DFT results

P63/mcm Ta5N6(10-10) on Pnma Sr3SiO(010) | r2SCAN+rVV10 with HSE06 band edges (remark: this method failed a lab check: a barrier's change between two metals on one substrate) | electron barrier: 0.73 eV | hole barrier: -0.05 eV